Calculated properties

With HISS, we obtain for near-interfacial V_O defect with one H atom added, a-HfO2 on a-InGaZn4O7 (2.7 Å deep in a-InGaZn4O7, measured from interface 1) (remark: one site in one model; the glass itself may hold the carrier; the passivant doesn't stay bonded at the defect; includes a wider rearrangement of the stack; the same calculation in HSE06 missed its lab check) a +3/+1 CTL referenced to the VBM of amorphous InGaZn4O7 of 3.24 eV.